Calculated properties

At the DFT (r2SCAN) level, TcTi on amorphous ZrO2 (remark: a learned potential made the glass; this method failed a lab check: effective work function on HfO₂) shows an EWF of 3.96 eV.
According to DFT (r2SCAN), amorphous ZrO2 with an AlW overlayer (remark: a learned potential made the glass; this method failed a lab check: effective work function on HfO₂) has an EWF of 3.63 eV.
According to DFT (r2SCAN), LuZr on amorphous ZrO2 (remark: a learned potential made the glass; this method failed a lab check: effective work function on HfO₂) has an EWF of 3.64 eV.
According to DFT (r2SCAN), amorphous ZrO2 with a BaPb overlayer (remark: a learned potential made the glass; this method failed a lab check: effective work function on HfO₂) has an EWF of 3.56 eV.
At the DFT (r2SCAN) level, amorphous SiO2 with a NbSb overlayer (remark: a learned potential made the glass) shows an EWF of 4.43 eV, an electrode work function (WF) after interface cleavage of 4.53 eV and a rigid work of separation of 0.044 J/m^2.
According to DFT (r2SCAN), amorphous ZrO2 with a Pt3Tc overlayer (remark: a learned potential made the glass; this method failed a lab check: effective work function on HfO₂) has an EWF of 4.80 eV.
At the DFT (r2SCAN) level, amorphous HfO2 with an OsSi3 overlayer (remark: a learned potential made the glass; this method failed a lab check: effective work function on HfO₂) shows an EWF of 3.88 eV.
According to DFT (r2SCAN), amorphous Al2O3 with a LuPd overlayer (remark: a learned potential made the glass; this method failed a lab check: effective work function on HfO₂) has an EWF of 3.60 eV.
At the DFT (r2SCAN) level, amorphous HfO2 with a Ta3Pb overlayer (remark: a learned potential made the glass; this method failed a lab check: effective work function on HfO₂) shows an EWF of 4.18 eV.
At the DFT (r2SCAN) level, amorphous HfSiO4 with a Mo3Re overlayer (remark: a learned potential made the glass; this method failed a lab check: effective work function on HfO₂) shows an EWF of 4.10 eV.
According to DFT (r2SCAN), amorphous SiO2 with a HfTa overlayer (remark: a learned potential made the glass) has an EWF of 3.80 eV, an electrode work function (WF) after interface cleavage of 3.41 eV and a rigid work of separation of 3.15 J/m^2.
According to DFT (r2SCAN), MnSi on amorphous Al2O3 (remark: a learned potential made the glass; this method failed a lab check: effective work function on HfO₂) has an EWF of 4.48 eV.